Calculated properties

| Formula | Case | Functional | Remark | Result |
|---|---|---|---|---|
| MeSO3H adsorbed on bare Ru(0001) | coverage 0.99 per nm², intact | vdW-DF2 | at best metastable, as a reacted form is lower in r2SCAN+rVV10 | shortest adsorbate–surface O–Ru distance 2.52 Å |
| enol-Hacac adsorbed on clean RuO2(110) | molecularly adsorbed at 0.85 per nm² | r2SCAN+rVV10 | the slab's magnetism is unchecked; the slab's magnetism is probably much exaggerated; at best metastable, as a reacted form is lower in r2SCAN+rVV10 | shortest adsorbate–surface O–Ru distance 2.08 Å; shortest adsorbate–surface C–O distance 1.36 Å; maximum adsorption-induced C–C bond length change 0.258 Å; largest adsorption-induced change in C-O bond length 0.190 Å; largest adsorption-induced change in O-H bond length -0.069 Å |
| OH adsorbed on bare RuAl(110) | coverage 1.00 per nm², intact | r2SCAN+rVV10 | - | shortest adsorbate–surface O–Ru distance 2.23 Å; shortest adsorbate–surface O–Al distance 1.83 Å; largest adsorption-induced change in O-H bond length -0.011 Å |